DFT results

ZrMnPd6 (P4/mmm) | GGA-PBEsol | D(E) averaged from about 0.2 eV below to about 0.2 eV above E_F: 0.582 states/eV per atom | spin polarization around the Fermi energy: 3.60 % | modulus of rigidity (Hill average): 72.53 GPa | Young's modulus (Voigt–Reuss–Hill average): 192.6 GPa | C11: 306.9 GPa | C12: 92.18 GPa
cubic Nb6CoPt (Pm-3) | DFT-LDA | D(E) averaged from about 0.2 eV below to about 0.2 eV above E_F: 1.092 states/eV per atom | spin polarization around the Fermi energy: 6.13 % | largest local spin magnetic moment μ_spin: 0.348 Bohr magnetons
cubic CrMn2Pd (Fm-3m) | GGA-PBEsol (remark: doubtful) | D(E) averaged from about 0.2 eV below to about 0.2 eV above E_F: 1.151 states/eV per atom | Fermi velocity averaged over the Fermi surface: 2.680 10⁵ m/s | spin polarization around the Fermi energy: -6.43 % | largest local spin magnetic moment μ_spin: 3.231 Bohr magnetons
tetragonal Ti2NbMn3 (P4/mmm), -1.5% axial strain in the [001] direction | r²SCAN (remark: doubtful: the k-mesh, or the interpolation on it, may be too coarse) | D(E) averaged from about 0.2 eV below to about 0.2 eV above E_F: 0.910 states/eV per atom